Calculated properties

We ran PBEsol on LaAu4Sb (space group F-43m) and found that its compression modulus is 117 GPa.
When Al3P2As (space group Imm2) (+0.8% biaxial strain in the (001) plane) is calculated with PET-OMAD-S (machine-learned potential), the volume is 21.4 Å³/atom.
When SeOF2 (space group Pca21) (at 8 GPa) is calculated with r²SCAN+D3(BJ) (remark: without LO-TO splitting), the highest phonon wavenumber at q = 0 (without LO–TO splitting) is 923 cm^-1.
We ran r²SCAN+rVV10 on hexagonal BN (+3% shear strain between [1-100] and [0001]) and found that its average nearest-neighbor distance is 1.444 Å, its shortest B nearest-neighbour distance is 1.444 Å and its distance from boron to the furthest atom in its first coordination sphere is 1.444 Å.